Q: What does HSE06 ΔSCF on r2SCAN geometries give for a Ga atom (neighbours O at 1.83, 1.84 and 1.86 Å; H at 1.60 Å; nearest metal Zn at 2.87 Å; 1.6 Å from the defect) at an O vacancy holding one H (charge +1; as H on metal; the missing O was bonded to 1 In, 1 Ga and 1 Zn; nearest metals Ga at 1.7 Å, Zn at 2.1 Å, In at 2.3 Å, Zn at 2.8 Å and Zn at 3.0 Å) in amorphous InGaZnO4 (a-InGaZnO4) (remark: not checked against measurements; a learned potential made the glass; without the cell's charged background, about 0.2 eV higher per unit of positive charge)?
A: The ΔEB(Ga 2p) with respect to the pristine-film Ga average is 0.06 eV.